Calculated properties

1. cadmium pyrotantalate (space group C2/m): r2SCAN median optical transition energy 8.489 eV
2. PtTeSe4 (space group P-1), sheet, 1 layer: TM electron affinity (EA) 4.57 eV
3. L12 Pt3In (space group Pm-3m): PBEsol density of states within about 0.2 eV of the Fermi energy 0.756 states/eV per atom, ⟨vF⟩ 3.936 10⁵ m/s
4. TaW4N5 (space group P-6m2), neutral antisite Ta on the W sublattice (site 2 of 2), vs. pure elements, 40 atoms/cell: HSE06 (remark: doubtful: it includes the strain energy of another functional's geometry) defect formation energy -2.66 eV
5. CsNa2CuS2 (space group I4mm), neutral Cu vacancy, simulation box of 30 atoms: r2SCAN average outward displacement of the defect's nearest neighbors 0.015 Å, maximum host-atom displacement 0.478 Å
6. famatinite (Cu3SbS4), Pd at the Sb position, site fraction 1/4: r2SCAN substitution energy 0.37 eV
7. Zr4CoIrPt2Cu4Al4 (space group I-42m): SevenNet-0 (machine-learned potential) E_f -0.65 eV atom⁻¹
8. Y5Ru4Ni(101) slab (space group P4/mmm), d_slab = 13.2 Å: LDA WF 2.86 eV
9. In4Ga2P3Sb3 (space group P1), Al at the In position (site 2 of 2), site fraction 1/8: HSE06 calculated maximum bandgap in the neighbourhood of the Fermi energy 0.975 eV, calculated electronic gap between occupied and empty levels 0.975 eV
10. Zn6GeO8 (space group Fm-3m): PBEsol bulk modulus B0 165 GPa
11. CaMgBi, (100)-cut slab, roughly 9 angstroms thick, using the ordered phase's crystallographic axes, outermost calcium atoms replaced by strontium: rMS-RPBEl density of states within about 0.2 eV of the Fermi energy 0.370 states/eV per atom
12. VW4Ge2Si8 (space group Fmm2), neutral V-on-Ge antisite, 45-atom cell, from the pure elements: PBEsol defect formation energy 0.91 eV